F-43m InP(110) on Fm-3m GeTe(110) | r2SCAN+rVV10 | work of separation 0.851 J/m² | shortest distance across 2.57 Å | interface dipole -0.174 eV
Fm-3m K2PtCl6(110) on F-43m GaAs(110) | r2SCAN+rVV10 | work of separation 0.381 J/m² | shortest distance across 2.24 Å | interface dipole 0.929 eV
vertical ZrSSe/Mo0.25W0.75S2 heterostructure of monolayers | r2SCAN+rVV10 with HSE06 band edges (remark: this method failed a lab check: barrier for holes) | hole barrier from the lower sheet into the upper 0.313 eV
cubic ZrO2 (111) covered by orthorhombic Co2Si (001) | r2SCAN+rVV10 (remark: this method failed a lab check: work of separation) | work of separation 1.04 J/m²